Calculated properties

A neutral zirconium vacancy (V_Zr) (next to 1 B and 5 N) in Zr5BN4 (I4/m, No. 87) (cell size N_atoms = 30) was studied in LDA, where its density of states within about 0.4 eV of the Fermi energy equals 0.239 states/eV per atom.